{"formula": "LaSc3P4", "sg": "Pm-3m", "xc": "PET-OMAD-S (machine-learned potential)", "polycrystalline shear modulus in the Voigt-Reuss-Hill approximation [GPa]": 40.93, "Hill Young's modulus EH [GPa]": 103.2, "highest Γ-point phonon frequency of the simulation cell [1/cm]": 343.2, "mixing energy relative to LaP and ScP in the Fm-3m structure [meV atom⁻¹]": 149.8, "Hill-averaged Poisson ratio": 0.261, "vL (polycrystal) [km/s]": 5.626}
{"formula": "BiAgS2", "sg": "R-3m", "xc": "PET-OMAD-S (machine-learned potential)", "polycrystalline shear modulus in the Voigt-Reuss-Hill approximation [GPa]": 19.90, "Hill Young's modulus EH [GPa]": 54.32, "elastic stiffness constant C11 [GPa]": 103.0, "elastic stiffness constant C12 [GPa]": 55.04, "elastic stiffness constant C13 [GPa]": 52.82, "elastic stiffness constant C33 [GPa]": 79.91}